DFT results

Formula & Space group & Case & Method & Isotropic ¹³C hyperfine coupling a [MHz] & Axial ¹³C hyperfine coupling b (A∥ = a + 2b) [MHz] & Net spin on the atom (in its Voronoi cell) [electrons] & Net s spin on the atom (in its PAW sphere) [electrons] & Net p spin on the atom (in its PAW sphere) [electrons] \\
\hline
beta-SiC & - & pair made of the H interstitial and antisite C on the Si sublattice, 3C polytype, charge 0, spin 1/2, about C3v symmetry, nucleus: C with 4 Si at 1.88 to 1.89 Å, 5.07 Å from the atom with the most spin & HSE06 & 7.02 & 0.16 & 0.002 & 0.001 & 0.001 \\
C & Fd-3m & O on C's site next to Sn on C's site, charge -1, spin 1/2, about C1 symmetry, nucleus: C with 4 C at 1.48 to 1.56 Å, 1.48 Å from the atom with the most spin & HSE06 & -24.4 & 1.74 & 0.004 & -0.004 & -0.014 \\